Computed values

[LAK on r2SCAN geometries] low-density amorphous InGaZnO₄ (5.53 g/cm³), O atom (bonded to 1 In, 1 Ga and 1 Zn at 1.80 to 2.14 Å), defect-free quenched configuration #1 (remark: such values missed their lab check; a learned potential made the glass): quadrupole coupling C_Q of ¹⁷O = 4.66 MHz
[LAK on r2SCAN geometries] amorphous In-Ga-Zn-O (In:Ga:Zn = 5:1:3), O atom (bonded to 4 In; 3.28 Å from the defect) at interstitial H (charge -1; as a hydroxyl; nearest metals Zn at 2.6 Å, In at 2.8 Å, In at 2.9 Å, In at 3.1 Å and In at 3.1 Å) (remark: such values missed their lab check; a learned potential made the glass; metals trap two of the electrons, and in HSE06 such forms are almost never as stable as charge +1; includes a lasting rearrangement of the glass): quadrupole coupling C_Q of ¹⁷O = 1.94 MHz
[DFT-r2SCAN] amorphous In-Ga-Zn oxide (In:Ga:Zn = 2:1:1), O atom (bonded to 3 In and 1 Zn; 3.49 Å from the defect) at an O vacancy holding two H (charge +2; as one H on metal and a hydroxyl; the missing O was bonded to 2 In and 2 Zn; nearest metals Zn at 1.9 Å, In at 2.2 Å, In at 2.2 Å, Zn at 2.6 Å and Zn at 3.5 Å) (remark: such values missed their lab check; a learned potential made the glass): quadrupole coupling C_Q of ¹⁷O = -2.75 MHz, field-gradient asymmetry η = 0.28
[HSE06 on r2SCAN geometries] amorphous In-Ga-Zn-O (In:Ga:Zn = 1:3:2), O atom (bonded to 2 Ga and 1 Zn; 2.90 Å from the defect) at interstitial H (charge -1; as a hydroxyl; nearest metals Ga at 2.4 Å, Zn at 2.6 Å, In at 3.0 Å, Ga at 3.1 Å and Zn at 3.3 Å) (remark: such values missed their lab check; a learned potential made the glass; metals trap two of the electrons, and in HSE06 such forms are almost never as stable as charge +1; includes a lasting rearrangement of the glass): quadrupole coupling C_Q of ¹⁷O = 5.29 MHz
[r2SCAN with semicore states] amorphous In-Ga-Zn oxide (In:Ga:Zn = 1:3:6), O atom (bonded to 2 Ga and 2 Zn at 1.83 to 2.21 Å), defect-free, quenched sample 2 (remark: such values missed their lab check; a learned potential made the glass): quadrupole coupling C_Q of ¹⁷O = -3.06 MHz